{"compound": "tetragonal Ga2Se2Te", "space_group": "I41md", "system": "Se-site Cl, 1 out of 12", "method": "revTPSS", "remark": "doubtful: it includes the strain energy of another functional's geometry", "substitution energy [eV]": 0.81}
{"compound": "beta1-Cu3Al", "space_group": "Fm-3m", "system": "Ru substituting for Al, 1 in 8", "method": "PBEsol", "substitution energy [eV]": 1.97}